formula; symmetry; functional; result
Cu₂MgSiTe₄; I4̄2m, No. 121; hybrid DFT (HSE06); κ_L along the highest-κ_L direction (HSE06, 300 K) 5.79 W/(m K)
LiMo₂O₈Y; I4̄, No. 82; r2SCAN with independent particles and HSE06's gap; "ν_d 28.7; polarization-dependent absorption edge shift 0.08 eV; independent-particle electronic dielectric constant 4.40; theoretical maximum solar cell efficiency for a film 500 nm thick 0.0 %; abs. coeff. (589 nm) 0.00 per μm"